| compound | symmetry | functional | remark | result |
|---|---|---|---|---|
| Mn2CoO6 | P42/mnm, tetragonal | r²SCAN+U | - | magnetisation 0.00 T; lead of parallel spins over the best other order -16 meV per magnetic atom |
| Pd29NiCs2S4 | P1, triclinic | r2SCAN | the magnetic order is undecided | magnetisation 0.12 T; size of the spin polarisation at Fermi level 21 % |
| EuSbO4 | P21/c, monoclinic | r2SCAN | the magnetic order is undecided | magnetisation 0.90 T; lead of parallel spins over the best other order 0.0 meV per magnetic atom |
| Nb3CsO6 | P-62m, hexagonal | r²SCAN+rVV10 | - | magnetisation 0.00 T |